First-principles data

compound & space group & case & functional & remark & result \\
\hline
Al2CS & No. 115 & at 3 GPa & DFT (PBEsol) & - & volume 14.8 Å³ per atom \\
ordered Sn0.2Si0.8 & No. 119 & using the GeSi4 cell parameters & DFT (PBEsol) & - & density of states within about 0.2 eV of the Fermi level 0.041 states/eV per atom \\
LaCuTe & No. 187 & - & r²SCAN+rVV10 & doubtful & mean Fermi velocity 3.547 10⁵ m/s \\
K2SrMgP2 & No. 115 & - & DFT (PBEsol) & without LO-TO splitting & highest zone-center phonon frequency 276 cm⁻¹ \\
Fr2PI3Br2 & No. 8 & - & PET-MAD-S 1.6 (machine-learned potential) & - & shear modulus (Hill average) 6.07 GPa; Young's modulus (Hill average) 15.49 GPa; highest zone-centre vibration of the computed cell 347.7 cm⁻¹; energy of mixing from Fr2PBr5 and Fr2PI5 in the I4mm structure 3.091 meV/atom; Poisson's ratio (Hill average) 0.276; longitudinal speed of sound in a polycrystal 2.040 km/s \\
Ti2IrSi2 & No. 71 & - & DFT (PBEsol) & - & resistivity at 300 K 46.1 μΩ cm \\
AgFeSe2 & I-42d & on the lattice of AgFeS2 & HSE06 hybrid DFT & - & calculated smallest direct gap 1.653 eV; largest spin moment on one atom 3.637 μB \\
BaSrScNbO6 & Cm & +0.5% biaxial strain in the (001) plane & G0W0+BSE & - & binding energy of the lowest direct exciton 0.547 eV; refractive index at 589 nm with excitons 2.228 \\
Fe2BC & Amm2 & - & WC & - & volume 7.7 Å³ per atom \\
TiZrNi2 & Amm2 & - & r2SCAN meta-GGA & - & formation energy -0.40 eV per atom \\
TaGaCo2 & No. 139 & - & DFT (PBEsol) & doubtful: the cell and its end members may not have kept one structure & energy of mixing from TaCo3 and TaGa3 in the I4/mmm structure -181.1 meV/atom \\
GaGe2P & No. 122 & - & DFT (PBEsol) & without LO-TO splitting & highest zone-center phonon frequency 360 cm⁻¹ \\